Within TPSS, a neutral vacant Ru site (VRu) in RuRh (R-3m) (supercell of 32 atoms) is found to have a density of states within about 0.4 eV of the Fermi energy of 1.187 states/eV per atom.
V2HfMoO8 (Cmmm) was studied in GGA-PBE, where its density of states within about 0.4 eV of the Fermi energy equals 0.476 states/eV per atom, its spin polarization near EF equals 86.90 % and its largest single-site spin moment (m_max) equals 1.379 Bohr magnetons.
Ti replacing Ta (TiTa) in Ta2WRu (P4/mmm) (1-in-16 replacement) was studied in GGA-PBEsol, where its density of states within about 0.4 eV of the Fermi energy equals 0.528 states/eV per atom.
Within AM05, NiCuAl2 (P4/mmm) is found to have a density of states within about 0.4 eV of the Fermi energy of 0.234 states/eV per atom.
Within MS2, LaAlRu (Imma) (ε_biaxial = +2.25%, strain plane (001) in the ordered-cell basis) is found to have a density of states within about 0.4 eV of the Fermi energy of 0.675 states/eV per atom.
Within r²SCAN, Pd replacing Ag (PdAg) in AgAl5 (C2/m) (1-in-6 replacement) is found to have a density of states within about 0.4 eV of the Fermi energy of 0.319 states/eV per atom.
Cd substituting for Li in LiAg2 (P-3m1) (1 in 9) was studied in revTPSS, where its density of states within about 0.4 eV of the Fermi energy equals 0.268 states/eV per atom.
Within GGA-PBEsol, a neutral vacant Sc site (VSc) in rock-salt scandium(III) nitride (supercell of 32 atoms) is found to have a density of states within about 0.4 eV of the Fermi energy of 0.255 states/eV per atom.
Within rev-vdW-DF2, WSnS2Se2 (P3m1) is found to have a density of states within about 0.4 eV of the Fermi energy of 0.255 states/eV per atom.
Within GGA-PBE, a neutral vacant Ni site (VNi) in B20 nickel monosilicide (P2_13) (supercell of 32 atoms) is found to have a density of states within about 0.4 eV of the Fermi energy of 0.395 states/eV per atom.
ZrTi2N3 (P-3m1) was studied in optB88-vdW, where its density of states within about 0.4 eV of the Fermi energy equals 0.395 states/eV per atom.
F replacing N (FN) (next to 3 Hf and 3 Zr) in HfZrTiN3 (P3m1) (1-in-12 replacement) was studied in r²SCAN, where its density of states within about 0.4 eV of the Fermi energy equals 0.357 states/eV per atom.